DFT results

crystal; system; theory; remark; trap depth Ec − Et (-/0) [eV]; trap level Et − Ev (-/0) [eV]
N_O in amorphous In-Zn oxide (In:Zn = 5:1); at an O site with original In–O bond lengths of 2.04, 2.11 and 2.15 Å; DFT (r2SCAN); "a learned potential made the glass; not checked against measurements, and a related check on crystals missed; a single hole may be bound too weakly; one site in one model"; -0.03; 0.78